ordered HgSe₀.₂Te₀.₈ [I-4m2]; r²SCAN; atomic volume: 34 Å³ per atom
GeLa₃N₂ [I4/mmm]; revTPSS; density of states within about 0.2 eV of the Fermi energy: 0.656 states/eV per atom
CaGePd₃ [Imma]; HSE (remark: doubtful: it relaxed to a cell whose proportions differ from the given one's by over 8%); heat of formation: -0.7 eV/atom
GaO₃Sc [R3m]; GW (G₀W₀@PBE); calculated E_gap: 3.4 eV
Ga₂In [I4/mmm], +1% biaxial strain in the (001) plane; HSE12s; calculated E_gap: 0.0 eV
NbPtS₆Ta [Cm]; TASK; density of states within about 0.2 eV of the Fermi energy: 0.412 states/eV per atom
CoPt₃ [P4/nmm]; GGA-PBEsol; heat of formation: 0.0 eV/atom
ordered SnSe₁.₂₅S₀.₇₅ [Pm]; HSE06+D3(BJ); atomic volume: 24 Å³ per atom